With r2SCAN+D3(BJ), we obtain for V$_{\mathrm{Br}}^{0}$ (site 2 of 2) in monoclinic TiBr$_2$ (titanium(II) bromide) in No. 12 (36 atoms/cell) a mean outward relaxation of the nearest neighbours around the defect of -0.053 Å and a max. displacement of host atoms of 0.116 Å.

Calculations on Te$_{\mathrm{Cr}}^{0}$ in orthorhombic Cr$_2$MnTeO$_8$ in No. 65 (24 atoms/cell) with GGA-PBEsol (remark: not the ground state) yield a mean outward relaxation of the nearest neighbours around the defect of 0.109 Å and a max. displacement of host atoms of 0.233 Å.

Calculations on V$_{\mathrm{I}}^{0}$ (site 1 of 2) in rhombohedral InTlSr$_2$I$_6$ in No. 146 (30 atoms/cell) with r²SCAN yield a mean outward relaxation of the nearest neighbours around the defect of -0.441 Å and a max. displacement of host atoms of 1.283 Å.

With r2SCAN+D3(BJ), we obtain for V$_{\mathrm{Cr}}^{0}$ in monoclinic CrTe$_2$I in No. 12 (24 atoms/cell) (remark: doubtful) a mean outward relaxation of the nearest neighbours around the defect of -0.007 Å and a max. displacement of host atoms of 0.361 Å.

Calculations on V$_{\mathrm{Pd}}^{0}$ (4-fold site) in trigonal Pd$_6$Ge$_2$S in No. 157 (27 atoms/cell) with r²SCAN yield a mean outward relaxation of the nearest neighbours around the defect of -0.044 Å and a max. displacement of host atoms of 0.188 Å.

With r²SCAN, we obtain for V$_{\mathrm{Co}}^{0}$ in tetragonal CoLaGeN in No. 129 (32 atoms/cell) a mean outward relaxation of the nearest neighbours around the defect of -0.079 Å and a max. displacement of host atoms of 0.094 Å.

With r²SCAN, we obtain for Al$_{\mathrm{In}}^{0}$ (site 3 of 4) in trigonal AlIn$_2$P$_2$As in No. 156 (48 atoms/cell) a mean outward relaxation of the nearest neighbours around the defect of -0.137 Å and a max. displacement of host atoms of 0.152 Å.

With r²SCAN, we obtain for V$_{\mathrm{Te}}^{0}$ (site 6 of 8) in monoclinic Hg$_4$Cd$_3$MgTe$_8$ in No. 6 (32 atoms/cell) a mean outward relaxation of the nearest neighbours around the defect of -0.062 Å and a max. displacement of host atoms of 0.942 Å.